CuMo₃Te₄ in P1̄, compare: mixture
functional: RPBE against the same mixture
RPBE energy relative to the mixture of competing phases: 69 meV atom⁻¹

BaCu in P6₃/mmc, compare: mixture
functional: RPBE against the same mixture
RPBE energy relative to the mixture of competing phases: -56 meV atom⁻¹

Li5Mg3Pd5Ge5 in R3m, compare: mixture
functional: RPBE against the same mixture
RPBE energy relative to the mixture of competing phases: 34 meV atom⁻¹

Li₆Ba₂Au in P4mm, compare: mixture
functional: RPBE against the same mixture
RPBE energy relative to the mixture of competing phases: 32 meV atom⁻¹

K₂CuAuI₄ in Fmm2, compare: mixture
functional: RPBE against the same mixture
RPBE energy relative to the mixture of competing phases: -7 meV atom⁻¹

Ni3In2Se2 in R-3m, compare: mixture
functional: RPBE against the same mixture
RPBE energy relative to the mixture of competing phases: 35 meV atom⁻¹

Zr₂CuSb₃ in P4̄m2, compare: mixture
functional: RPBE against the same mixture
RPBE energy relative to the mixture of competing phases: 48 meV atom⁻¹

SrTl₃ in Pm3̄m, compare: mixture
functional: RPBE against the same mixture
RPBE energy relative to the mixture of competing phases: 0.0 meV atom⁻¹

SrGeS₂ in P2₁/m, compare: mixture
functional: RPBE against the same mixture
RPBE energy relative to the mixture of competing phases: -8 meV atom⁻¹